{"formula": "MgSn8", "sg": "I4/mmm", "xc": "DFT (PBEsol)", "electronic DOS in a window of about ±0.2 eV centered on the Fermi energy [states/eV per atom]": 0.517}
{"formula": "Sc2Ru3Ga", "sg": "Cmmm", "xc": "r2SCAN meta-GGA", "electronic DOS in a window of about ±0.2 eV centered on the Fermi energy [states/eV per atom]": 0.832, "orientationally averaged unscreened plasma frequency [eV]": 5.172, "orientation-averaged ρλ product [10⁻¹⁶ Ω m²]": 9.292}
{"formula": "TiNbAlC", "sg": "P6_3mc", "xc": "r2SCAN meta-GGA", "electronic DOS in a window of about ±0.2 eV centered on the Fermi energy [states/eV per atom]": 0.341, "energy relative to the P-6m2 phase [meV atom⁻¹]": 1.90}
{"formula": "FePd", "sg": "I41/amd", "case": "+1% biaxial strain in the (001) plane", "xc": "r2SCAN meta-GGA", "electronic DOS in a window of about ±0.2 eV centered on the Fermi energy [states/eV per atom]": 0.900, "mean Fermi velocity ⟨v_F⟩ [10⁵ m/s]": 3.164, "spin polarization near the Fermi level [%]": -72.22, "largest atomic spin magnetic moment [Bohr magnetons]": 3.277, "total energy per atom referenced to zero strain [meV atom⁻¹]": 1.478, "direction-averaged in-plane stress σ_ip (positive for tension) [GPa]": 1.831, "observed": "unstrained FePd (CuAu (L1_0) type, ordered, P4/mmm): ordered moment = 2.9 μB (for Fe, extrapolated to 0 K, neutron diffraction and magnetization)"}
{"formula": "Nb2NiAl3", "sg": "R-3m", "xc": "MS-B86bl", "electronic DOS in a window of about ±0.2 eV centered on the Fermi energy [states/eV per atom]": 0.595}
{"formula": "V2Ni2PtPd", "sg": "Pmm2", "case": "-1.5% (100) biaxial strain", "xc": "OFR2", "electronic DOS in a window of about ±0.2 eV centered on the Fermi energy [states/eV per atom]": 0.831, "total energy per atom referenced to zero strain [meV atom⁻¹]": 7.379, "direction-averaged in-plane stress σ_ip (positive for tension) [GPa]": -6.082}
{"formula": "Ti3Fe2Zn", "sg": "P4/mmm", "case": "under 7.5 GPa", "xc": "r²SCAN+rVV10", "electronic DOS in a window of about ±0.2 eV centered on the Fermi energy [states/eV per atom]": 0.321}
{"formula": "TaRu2Cu", "sg": "Fm-3m", "case": "cell parameters taken from TaRu2Al", "xc": "SCAN", "electronic DOS in a window of about ±0.2 eV centered on the Fermi energy [states/eV per atom]": 1.343, "mean Fermi velocity ⟨v_F⟩ [10⁵ m/s]": 2.854}
{"formula": "ZrTiZn", "sg": "P4/mmm", "xc": "DFT (PBEsol)", "electronic DOS in a window of about ±0.2 eV centered on the Fermi energy [states/eV per atom]": 1.099, "VRH shear modulus G [GPa]": 25.01, "Young's modulus (Voigt–Reuss–Hill average) [GPa]": 69.64, "second-order elastic constant C11 [GPa]": 143.1, "second-order elastic constant C12 [GPa]": 75.39, "second-order elastic constant C13 [GPa]": 112.8}
{"formula": "MgAu3B", "sg": "Pm-3m", "xc": "vdW-DF3-opt1", "electronic DOS in a window of about ±0.2 eV centered on the Fermi energy [states/eV per atom]": 0.301, "second-order elastic constant C11 [GPa]": 227.8, "second-order elastic constant C12 [GPa]": 75.84, "second-order elastic constant C44 [GPa]": -5.98}
{"formula": "Sc3AlSi2", "sg": "Immm", "case": "+1.12% [100]/[010] shear strain", "xc": "r2SCAN meta-GGA", "electronic DOS in a window of about ±0.2 eV centered on the Fermi energy [states/eV per atom]": 0.548, "total energy per atom referenced to zero strain [meV atom⁻¹]": 0.769, "tangential stress [GPa]": 1.172}
{"formula": "Pd4AuSn", "sg": "C2/m", "xc": "HSE06 hybrid DFT", "electronic DOS in a window of about ±0.2 eV centered on the Fermi energy [states/eV per atom]": 0.296}
{"formula": "InZnGa6", "sg": "P4/mmm", "xc": "WC", "electronic DOS in a window of about ±0.2 eV centered on the Fermi energy [states/eV per atom]": 0.341}
{"formula": "MgRh5", "sg": "R32", "case": "+1.2% (0001) biaxial strain", "xc": "HSE12s", "electronic DOS in a window of about ±0.2 eV centered on the Fermi energy [states/eV per atom]": 0.942, "total energy per atom referenced to zero strain [meV atom⁻¹]": 4.494, "direction-averaged in-plane stress σ_ip (positive for tension) [GPa]": 4.553}
{"formula": "MoPd4", "sg": "I4/m", "case": "+2% biaxial strain in the (001) plane", "xc": "DFT (PBEsol)", "electronic DOS in a window of about ±0.2 eV centered on the Fermi energy [states/eV per atom]": 0.797, "total energy per atom referenced to zero strain [meV atom⁻¹]": 8.770, "direction-averaged in-plane stress σ_ip (positive for tension) [GPa]": 4.610}
{"formula": "Ti4RuAlC2", "sg": "P-6m2", "xc": "DFT-LDA", "electronic DOS in a window of about ±0.2 eV centered on the Fermi energy [states/eV per atom]": 0.647}
{"formula": "Ti3Pt4", "sg": "I4/mmm", "case": "uniaxially strained by +0.8% along [100]", "xc": "BEEF-vdW", "electronic DOS in a window of about ±0.2 eV centered on the Fermi energy [states/eV per atom]": 0.861, "total energy per atom referenced to zero strain [meV atom⁻¹]": 0.164, "uniaxial stress (+ tensile, − compressive) [GPa]": 0.460}
{"formula": "In2GeO", "sg": "R-3m", "xc": "HSE06 hybrid DFT", "remark": "doubtful", "electronic DOS in a window of about ±0.2 eV centered on the Fermi energy [states/eV per atom]": 0.206}
{"formula": "TiCo7", "sg": "Fm-3m", "xc": "r²SCAN+rVV10", "remark": "doubtful", "electronic DOS in a window of about ±0.2 eV centered on the Fermi energy [states/eV per atom]": 0.522, "spin polarization near the Fermi level [%]": -69.05, "largest atomic spin magnetic moment [Bohr magnetons]": 2.025}
{"formula": "HfTaVSi6", "sg": "P2", "xc": "vdW-DF-cx", "electronic DOS in a window of about ±0.2 eV centered on the Fermi energy [states/eV per atom]": 0.268}
{"formula": "L12 HfPt3", "sg": "Pm-3m", "case": "under biaxial strain of -2.25% in the (001) plane, other dimensions fixed", "xc": "r2SCAN meta-GGA", "electronic DOS in a window of about ±0.2 eV centered on the Fermi energy [states/eV per atom]": 0.056, "total energy per atom referenced to zero strain [meV atom⁻¹]": 31.09, "direction-averaged in-plane stress σ_ip (positive for tension) [GPa]": -14.60}
{"formula": "MgLa2Y", "sg": "P4mm", "case": "+1.6% (001) biaxial strain", "xc": "WC", "electronic DOS in a window of about ±0.2 eV centered on the Fermi energy [states/eV per atom]": 1.371, "mean Fermi velocity ⟨v_F⟩ [10⁵ m/s]": 2.678}
{"formula": "Ba2Sb", "sg": "Fm-3m", "xc": "r²SCAN-L", "electronic DOS in a window of about ±0.2 eV centered on the Fermi energy [states/eV per atom]": 0.753, "mean Fermi velocity ⟨v_F⟩ [10⁵ m/s]": 3.483}
{"formula": "Zr2WS6", "sg": "C2/m", "xc": "TASK", "electronic DOS in a window of about ±0.2 eV centered on the Fermi energy [states/eV per atom]": 0.526}